First-principles data

Q: What does PET-OMat-S (machine-learned potential) give for NiIn2(101) (#140) (slab thickness = 4.2 Å)?
A: The surface energy per unit area is 0.67 J/m².

Q: What does GGA-PBEsol give for a neutral zinc-on-magnesium antisite defect (Zn_Mg) in ordered Mg0.5Zn0.5O (#166) (biaxial ε∥ = +2.4% in (0001) ({111} in cubic indices), 28 atoms/cell, μi from the pure elements)?
A: The E_form is 2.83 eV.